Simulation summary

Cu3In2 [Cmce, No. 64]
functional: BEEF-vdW
density of states within about 0.2 eV of the Fermi level: 0.321 states/eV per atom

ZrNi2As2 [I4/mmm]
functional: rSCAN
density of states within about 0.2 eV of the Fermi level: 0.499 states/eV per atom

AgPt3Cu2Al3 [Pmm2, No. 25]
functional: DFT-PBEsol
density of states within about 0.2 eV of the Fermi level: 0.414 states/eV per atom

cuprous phosphate [P-43m, No. 215]
functional: PBEsol+D3(BJ)
density of states within about 0.2 eV of the Fermi level: 0.245 states/eV per atom

BaRh3Zn2 [P6/mmm, No. 191], -1.2% biaxial strain in the (0001) plane
functional: DFT (r2SCAN)
remark: doubtful: the average over energy may be far from the value at the Fermi level itself, and can even change the other way
density of states within about 0.2 eV of the Fermi level: 0.976 states/eV per atom

NbV5C2As2 [Amm2, No. 38]
functional: TM
remark: doubtful
density of states within about 0.2 eV of the Fermi level: 0.696 states/eV per atom

Ag3Pd3Sn2 [R3m, No. 160], +6.75% shear strain between [0001] and [1-100]
functional: LAK
density of states within about 0.2 eV of the Fermi level: 0.328 states/eV per atom
energy relative to the unstrained cell: 3.406 meV/atom
shear stress: 1.099 GPa

MnCo4Pt [P2/m, No. 10]
functional: N12
density of states within about 0.2 eV of the Fermi level: 1.031 states/eV per atom
spin polarisation near the Fermi level: -58.52 %
largest spin moment on one atom: 3.150 μB

ruthenia [P42/mnm, No. 136], +1% biaxial strain in the (110) plane
functional: DFT (r2SCAN)
density of states within about 0.2 eV of the Fermi level: 0.514 states/eV per atom
mean in-plane stress, positive in tension: 6.609 GPa

Hf3S2Te4 [P3m1, No. 156]
functional: rev-vdW-DF2
density of states within about 0.2 eV of the Fermi level: 0.241 states/eV per atom

cubic Laves phase TaCr2
functional: BLYP
density of states within about 0.2 eV of the Fermi level: 1.070 states/eV per atom

manganese silicon nitride [P63/mmc, No. 194], on the lattice of MnCN2
functional: HISS
density of states within about 0.2 eV of the Fermi level: 0.147 states/eV per atom
largest spin moment on one atom: 4.233 μB

AlGa2 [I4/mmm, No. 139], on the lattice of InGa2
functional: WC
density of states within about 0.2 eV of the Fermi level: 0.423 states/eV per atom

Zr3O [R-3c], +2% biaxial strain in the (11-20) plane
functional: vdW-DF2
density of states within about 0.2 eV of the Fermi level: 0.534 states/eV per atom
energy relative to the unstrained cell: 7.778 meV/atom
mean in-plane stress, positive in tension: 3.098 GPa

Y3RhAgPdGa3 [P-6], +1.5% uniaxial strain along [11-20]
functional: rev-vdW-DF2
density of states within about 0.2 eV of the Fermi level: 0.787 states/eV per atom

Ce2O2Cl5 [Cmmm, No. 65], -0.75% biaxial strain in the (010) plane
functional: MS0
remark: doubtful
density of states within about 0.2 eV of the Fermi level: 0.693 states/eV per atom

Co7Ag [Fm-3m, No. 225]
functional: PBEsol+SOC
density of states within about 0.2 eV of the Fermi level: 1.334 states/eV per atom
largest spin moment on one atom: 1.707 μB
largest orbital moment on one atom, in size: 0.086 μB

SrIrNi [Imma, No. 74], -1.6% uniaxial strain along [100]
functional: DFT-PBEsol
density of states within about 0.2 eV of the Fermi level: 0.671 states/eV per atom
energy relative to the unstrained cell: 2.150 meV/atom
uniaxial stress, positive in tension: -2.823 GPa

NiAg3O6 [Cmmm, No. 65]
functional: hybrid DFT (HSE06)
density of states within about 0.2 eV of the Fermi level: 0.312 states/eV per atom

CaAg6Sb2 [P4/mmm, No. 123]
functional: hybrid DFT (HSE06)
density of states within about 0.2 eV of the Fermi level: 0.285 states/eV per atom
elastic constant C12: 32.80 GPa
elastic constant C13: 58.36 GPa
elastic constant C44: 15.30 GPa

Rb2NbCl6 [Fm-3m, No. 225], on the lattice of Rb2NbBr6
functional: BEEF-vdW
density of states within about 0.2 eV of the Fermi level: 1.559 states/eV per atom

hcp aluminium, at 5 GPa
functional: AM05
density of states within about 0.2 eV of the Fermi level: 0.402 states/eV per atom
mean Fermi velocity: 14.42 10⁵ m/s

MgVBr6 [R-3, No. 148], +1.5% biaxial strain in the (0001) plane
functional: DFT-PBEsol
density of states within about 0.2 eV of the Fermi level: 0.620 states/eV per atom
spin polarisation near the Fermi level: 99.98 %
largest spin moment on one atom: 1.206 μB
energy relative to the unstrained cell: 1.574 meV/atom
mean in-plane stress, positive in tension: 0.662 GPa

Ba2SnIn [Cm], -3% uniaxial strain along [100]
functional: HLE17
density of states within about 0.2 eV of the Fermi level: 0.691 states/eV per atom
mean Fermi velocity: 3.267 10⁵ m/s